Simulation summary

[MACE-MPA-0 (machine-learned potential)] B2AlAsSb2 (space group P3m1): single-crystal elastic constant C44 = 34.06 GPa, isotropic Poisson ratio (VRH) = 0.308, empirically predicted hardness HV = 6.128 GPa, polycrystalline P-wave velocity = 5.379 km s⁻¹, polycrystalline transverse sound velocity = 2.833 km s⁻¹, Debye temperature derived from elastic moduli = 346.9 K
[PET-OMat-S (machine-learned potential)] HfZr2Nb2N5 (space group Immm), +2% biaxial strain in the (001) plane: cell volume per atom = 11.9 Å³ per atom
[optB88-vdW] AlBNP (space group P3m1) (remark: doubtful: it includes the strain energy of another functional's geometry): ΔEf = -0.42 eV per atom
[r²SCAN] Ga6AlSb7 (space group Imm2), +1% biaxial strain in the (001) plane, other dimensions held: strain-induced change in total energy = 2.051 meV per atom, mean in-plane stress σ∥ (positive = tensile) = 1.190 GPa